First-principles data

RPBE ΔSCF on r²SCAN+rVV10 geometries predicts that a surface Ta atom (bonded to 2 H and 10 Ta, and to 2 C of the adsorbate; 0.2 Å above the adsorbate-free surface's top heavy atom) beside reacted C2H4 (split into C2H2 (on Ta) and 2 × H (on Ta)) on bare Ta(110) (coverage 0.81 per nm²) (remark: other products may be lower) has a Ta 4f7/2 core-level binding energy (CLBE, Fermi-level reference, aligned to one measured peak) of 22.34 eV and a tantalum 4f7/2 core-electron binding energy shift (ΔCEBE) from the same level in the substrate of 0.78 eV.